DFT results

At the PET-OMat-S (machine-learned potential) level, orthorhombic AgIrCaBaN [Imma] (+1% equibiaxial strain in (001)) shows a volume per atom of 23.3 A^3/atom. At the r2SCAN+D3(BJ) level, cristobalite-type PNO [I212121] shows a theoretical bandgap of 5.85 eV. According to GGA-PBEsol, tetragonal Hg3SSe2 [I-4m2] has a Hill-averaged shear modulus GH of 14.58 GPa, a Young's modulus (Voigt–Reuss–Hill average) of 40.15 GPa, a C11 of 80.17 GPa, a C12 of 33.98 GPa, a C13 of 48.91 GPa and a C33 of 63.94 GPa. At the r²SCAN level, Au2CdSiTe4 [I-42m] shows a B0 of 52 GPa. At the r²SCAN level, tetragonal MgCaBa [I4mm] shows a lattice parameter along the a axis of 4.183 Å, a cell parameter along the c axis of 14.49 Å, a mass per unit volume of 2.642 g cm⁻³, an avg. NN distance rNN of 3.550 Å, a shortest Ba–X distance (X in the first shell) of 3.787 Å and a longest center-to-vertex distance in the Ba coordination polyhedron of 4.315 Å. According to PET-MAD-S 1.6 (machine-learned potential), rhombohedral Au8SF6 [R-3] has an E_form of -0.53 eV per atom. At the WC level, In2B2PSbAs2 [Pm] shows a volume per atom of 21.0 A^3/atom. According to HSE, rhombohedral HgGeF6 [R-3] has a theoretical bandgap of 4.88 eV. According to HSE03, tetragonal FeMnLaSi2 [I-4m2] has a magnetization M of 1.38 μB per atom. According to r²SCAN, InN [F-43m] (-1.2% biaxial strain in the (001) plane) has a strain energy of 2.138 meV/atom and a direction-averaged in-plane stress σip (positive for tension) of -1.715 GPa. At the TASK level, monoclinic TiSnO3 [P21/m] (remark: doubtful) shows a conduction-band effective mass of 2.72 m0. At the GGA-PBEsol level, LiVF6 [Fm-3m] shows a volume per atom of 13.8 A^3/atom. According to optPBE-vdW, Ra3BaO4 [Cmmm] (remark: doubtful) has a harmonic mean of the directional hole effective masses of 0.962 m0. At the r2SCAN+SOC level, tetragonal AlIr2ZrY [I-4m2] (uniaxial strain ε = +2.4% along [001]) shows a DOS near EF (about ±0.2 eV) of 0.609 states/eV per atom and a uniaxial stress σ (positive in tension) of 3.321 GPa. At the GGA-PBEsol level, monoclinic ordered SrAl1.5Ga0.5S2Se2 [Pm] shows a vL (polycrystal) of 4.247 km/s, a vt (polycrystal) of 2.465 km/s and a Debye temperature ΘD from the average sound velocity of 280.4 K. According to rVV10, trigonal TiSn2S3Se3 [P3m1] has a volume per atom of 24.1 A^3/atom.